Within r2SCAN on r2SCAN+rVV10 geometries, As-doped HfS2 (P3̅m1), 5.56% As_S, 1.7×10²¹ cm⁻³ (bulk layered crystal, periodic array of neutral dopants, at the undoped r2SCAN+rVV10 lattice, no spin-orbit coupling) (remark: not checked against measurements; its carriers are neither clearly free nor bound; the valence band edge is ill-defined) is found to have a theoretical mean height above the valence band edge of the impurity band in the forbidden gap of 0.22 eV, a theoretical low-energy edge of the impurity band in the forbidden gap, measured from the VB top of -0.03 eV, a theoretical upper edge of the in-gap impurity band relative to the VBM of 0.54 eV, an occupied fraction of the impurity-derived gap states of 63 %, a weight of the in-gap impurity states on the As site of 29 % and a weight of the in-gap impurity band on the neighbors of As of 17 %.

Within TASK on r2SCAN geometries, GaN (space group P6_3mc) doped with 6.1×10²⁰ cm⁻³ of Bi replacing 1.39% of the N atoms (periodic array of neutral dopants, at the undoped r2SCAN lattice, no spin-orbit coupling) (remark: not checked against measurements) is found to have a theoretical mean height above the valence band edge of the impurity band in the forbidden gap of 1.01 eV, a theoretical low-energy edge of the impurity band in the forbidden gap, measured from the VB top of 0.89 eV, a theoretical upper edge of the in-gap impurity band relative to the VBM of 1.11 eV, an occupied fraction of the impurity-derived gap states of 100 %, a weight of the in-gap impurity states on the Bi site of 34 % and a weight of the in-gap impurity band on the neighbors of Bi of 18 %.

InGaZnO4 in the R3m structure with 11.1% Te occupancy of the In positions (dopant density 1.4×10²¹ cm⁻³) (crystal with Ga and Zn in separate layers, periodic array of neutral dopants, at the undoped r2SCAN lattice, site symmetry m, no spin-orbit coupling) was studied in TASK on r2SCAN geometries (remark: not checked against measurements; another form is close in energy, and other methods may prefer it), where its theoretical mean height above the valence band edge of the impurity band in the forbidden gap equals 0.67 eV, its theoretical low-energy edge of the impurity band in the forbidden gap, measured from the VB top equals 0.49 eV, its theoretical upper edge of the in-gap impurity band relative to the VBM equals 0.70 eV, its occupied fraction of the impurity-derived gap states equals 100 %, its weight of the in-gap impurity states on the Te site equals 25 % and its weight of the in-gap impurity band on the neighbors of Te equals 60 %.

Within r²SCAN, ZnSe (F-43m) at 6.25% Sb occupancy of the Se site (1.4×10²¹ Sb atoms per cm³) (periodic array of neutral dopants, at the undoped r2SCAN lattice, no spin-orbit coupling) (remark: not checked against measurements; its carriers are neither clearly free nor bound; the valence band edge is ill-defined) is found to have a theoretical mean height above the valence band edge of the impurity band in the forbidden gap of 0.27 eV, a theoretical low-energy edge of the impurity band in the forbidden gap, measured from the VB top of 0.00 eV, a theoretical upper edge of the in-gap impurity band relative to the VBM of 0.52 eV, an occupied fraction of the impurity-derived gap states of 76 %, a weight of the in-gap impurity states on the Sb site of 36 % and a weight of the in-gap impurity band on the neighbors of Sb of 17 %.